| compound | symmetry | system | functional | result | experiment |
|---|---|---|---|---|---|
| hexagonal GePd3Si2Y3 | P-62m, no. 189 | - | LAK | N(E) within ~0.4 eV of E_F 0.489 states/eV per atom | - |
| cubic Ba2TiTaO6 (barium titanium tantalum oxide) | Fm-3m, no. 225 | neutral barium vacancy (V_Ba), 40 atoms per supercell | r²SCAN | mean outward displacement of first-shell atoms from the defect site 0.043 Å; displacement d_max of the most displaced host atom 0.069 Å | - |
| Ca2MnO4 | Pbam | (010) surface, 4.6 Å film | r2SCAN+rVV10 | maximum site-projected spin moment 2.688 μB | - |
| monoclinic Au6AgSn5 intermetallic | Pm, no. 6 | - | LDA | N(E) within ~0.4 eV of E_F 0.377 states/eV per atom | - |
| orthorhombic GeNi2SiTi2 (110) | Pmc21, no. 26 | 9.7 Å thick film | BEEF-vdW | electron work function 5.16 eV | - |
| L12 Co3Ta | Pm-3m, no. 221 | aluminum dopant on a cobalt site (Al_Co), substituted fraction x = 1/24 | LDA | N(E) within ~0.4 eV of E_F 1.050 states/eV per atom | - |
| monoclinic MnCoNi6 intermetallic | C2/m, no. 12 | neutral interstitial oxygen (O_i), 32 atoms per supercell | optB88-vdW | N(E) within ~0.4 eV of E_F 1.325 states/eV per atom; spin polarisation in the vicinity of the Fermi level -36.30 %; total spin moment m_s of the cell 32.51 μB; maximum site-projected spin moment 3.003 μB | - |
| orthorhombic Ta2O5 (tantalum oxide) | Cmcm, no. 63 | - | TPSSh | calculated largest energy gap near the Fermi level 4.094 eV; calculated energy separation between the highest filled and lowest empty states 4.094 eV | Ta2O5 (orthorhombic): band gap 4.1 eV |
| Au3Sn2Bi | P21/m | - | r2SCAN+SOC | N(E) within ~0.4 eV of E_F 0.406 states/eV per atom | - |
| TaMoSe4 (tantalum molybdenum selenide) | - | two-dimensional (2D) nanosheet | HSE06 | electron affinity 5.19 eV | - |
| orthorhombic Ag2Cs2MgS4Zn | C222, no. 21 | - | HSE06 | mean atomic volume 27.7 A^3/atom | - |
| tetragonal ZrNb2Al intermetallic | P4/mmm, no. 123 | - | PBEsol+DMFT | largest paramagnetic-state d-shell local moment at long times 0.139 μB; max. d-shell μ_inst 1.737 μB | - |